| crystal | space group | functional | excess of the least direct gap over the band gap by DD-r2SCANH [eV] |
|---|---|---|---|
| KBiP2O7 | P1 | DD-r2SCANH with spin-orbit coupling | 0.23 |